DFT results

According to r2SCAN meta-GGA, neutral Ni on the Ru site (NiRu) in GaNiRuMg (space group F$\bar{4}$3m) (simulation box of 32 atoms) has an average DOS within approximately ±0.4 eV of the Fermi level of 0.381 states/eV per atom.
At the DFT (PBEsol) level, Si incorporated on the As sublattice (SiAs) (site 1 of 2) in Sn$_{2}$Zn$_{2}$NAs$_{3}$ (space group C2) (sublattice concentration 1/12) (remark: doubtful: the moment doesn't fit the electron count, so bands are partly filled on this k-mesh) shows a net spin magnetization integrated over the cell of 0.571 μB and a largest local spin magnetic moment μ$_{spin}$ of 0.124 μB.